Calculated properties

[PBEsol] YSc2CuAl3Ge2 in Amm2: formation energy from the elements = -0.68 eV atom⁻¹
[PET-OMat-S (machine-learned potential)] Zn4AuPd3Sr4 in No. 6: formation energy from the elements = -0.56 eV atom⁻¹
[HSE06] ZrInAl2 in I-4m2 (remark: doubtful: it includes the strain energy of another functional's geometry): formation energy from the elements = -0.43 eV atom⁻¹
[PET-MAD-S 1.6+D3(BJ) (machine-learned potential)] Nb2MgS4 in No. 58: formation energy from the elements = -1.56 eV atom⁻¹